Simulation summary

Si(110) with a nitrided SiO₂ layer, Si dangling bond (backed by three Si, a centre of the Pb family) near the interface, 0.8 Å into the Si from interface 1 by r²SCAN (remark: one site in one model; one charge is only metastable; the same calculation in HSE06 failed its lab check) => defect level (+1/0) above E_V of silicon -0.11 eV
interstitial H near the Si(001)/Si₄O₅N₂ interface, 8.2 Å into the Si from interface 2, bonded to 2 Si at charge +1, bonded to 1 Si at charge -1 by r²SCAN (remark: one site in one model; a metastable level in HSE06; the same calculation in HSE06 missed its lab check) => defect level (+1/0) above E_V of silicon 0.59 eV, defect level (0/-1) above E_V of silicon 0.61 eV